{"compound": "C1 O2", "space_group": "Pbcn", "method": "r2SCAN+rVV10", "remark": "doubtful", "lattice parameter along the a axis [Å]": 4.732, "b [Å]": 6.174}